ordered CdTe$_{0.5}$Se$_{0.5}$ (P$\bar{4}$m2) by HSE (remark: doubtful: it includes the strain energy of another functional's geometry) -> mixing enthalpy with respect to F$\bar{4}$3m CdTe and F$\bar{4}$3m CdSe 15.23 meV atom⁻¹
ordered CdTe$_{0.25}$Se$_{0.75}$ (P$\bar{4}$3m) by GGA-PBE (remark: doubtful: it includes the strain energy of another functional's geometry) -> mixing enthalpy with respect to F$\bar{4}$3m CdTe and F$\bar{4}$3m CdSe 10.75 meV atom⁻¹
ordered CdTe$_{0.75}$Se$_{0.25}$ (P$\bar{4}$3m) by GGA-PBE -> mixing enthalpy with respect to F$\bar{4}$3m CdTe and F$\bar{4}$3m CdSe 9.748 meV atom⁻¹